Calculated properties

Q: What does PBE0-D3(BJ)//ωB97X-D3(BJ) give for the gas-phase reaction MoCl5 + cyclo[OSiH2OSiH2OSiH2] → Mo(OSiH2OSiH2OSiH2Cl)Cl4 (second reactant: a molecular model of a siloxane ring of three Si; surface modeled: silica) (remark: not checked against measurements; the new group bends back onto the metal, which a surface may not allow; the bond is only partly broken in the product)?
A: The enthalpy of reaction at 298 K is -47.9 kJ mol⁻¹.

Q: What does HSE06 on r2SCAN geometries give for an O atom (neighbours Ga at 1.84 Å (which has 4 O), Ga at 1.86 Å (3 O), Zn at 2.02 Å (4 O); 3.1 Å from the defect) at an O vacancy (charge +1; the missing O was bonded to 2 Ga and 1 Zn; nearest metals Ga at 1.7 Å, Ga at 2.9 Å, Zn at 3.0 Å, Ga at 3.0 Å and Ga at 3.7 Å) in amorphous Ga-Zn oxide (Ga:Zn = 1:1) (remark: a learned potential made the glass; this form is never the stable one in HSE06)?
A: The l = 0 component of the spin population in the atom's PAW augmentation sphere is 0.009 electrons and the p-orbital spin population in the atom's PAW sphere is 0.050 electrons.

Task: estimate the dielectric-dependent range-separated hybrid r2SCAN result for OH on Se's site in free-standing monolayer PdSe2 (pentagonal).
Answer: stable charge state at midgap Fermi level 0.00 e, most positive stable charge state 1 e and q_min (stable charge states) -1 e

Q: What does r2SCAN+rVV10 give for tris(acetylacetonato)ruthenium adsorbed on a full inhibitor layer of (dimethylamino)trimethylsilane (bound by SiMe3(NMe2) + H* → SiC3H9* + C2H7N; 2.8 per nm²) on a-SiO2 with an OH site density of 4.1 sites/nm² (1.45 nm² cell) (remark: not checked against measurements; crowded by its periodic images; one patch of a glass that a learned potential made; the slab has a lower form)?
A: The adsorption energy for molecular (undissociated) adsorption, negative if favourable is -0.86 eV.

Q: What does HSE06 give for a Si dangling bond (backed by two Ge and one Si) with added Br near the interface of HfO2/SiO2 on Si0.75Ge0.25(001) strained to Si (0.6 Å into the Si0.75Ge0.25 from interface 4, the lower (001) face of Si0.75Ge0.25 against SiO2) (remark: one site in one model; the site was built around H, so may be tight; a lower structure may be missing; not checked against measurements)?
A: The defect passivation energy with a reservoir of Br2 molecules and a mid-gap Fermi level in Si0.75Ge0.25 (negative for an exothermic reaction) is -1.07 eV and the passivation reaction energy (negative if exothermic) from HBr, releasing 1/2 H2 (Fermi level at mid-gap of Si0.75Ge0.25) is -0.53 eV.

Q: What does r2SCAN+rVV10 give for Si-substituted Pca2₁ ZrO2, 6.25% of cation sites ((111) film at -2% biaxial strain, one quasi-random Zr30Si2O64 cell, lowest unconstrained path found for polarization reversal in 32 formula units) (remark: not checked against measurements; the polar phase is strongly distorted; may be too low)?
A: The ferroelectric switching energy barrier is 51.9 meV per formula unit.

Task: estimate the RPBE//rev-vdW-DF2 result for Al(CH3CH(CH2)CH3)3 adsorbed on Al-terminated θ-CuAl2(001) precovered with 21.9 Cu per nm² (1.83 nm² cell) (remark: the same calculation in rev-vdW-DF2 missed its lab check on clean surfaces; the layer has a lower arrangement that the search missed; the layer is metastable).
Answer: E_ads (negative if bound) -0.05 eV

Task: estimate the r2SCAN result for a fluorine interstitial in rhodium aluminide (Pm-3m, No. 221) (most stable site, F next to 2 Al).
Answer: q_Bader(F) -0.99 e and fluorine atomic volume V from Bader partitioning 8.5 Å^3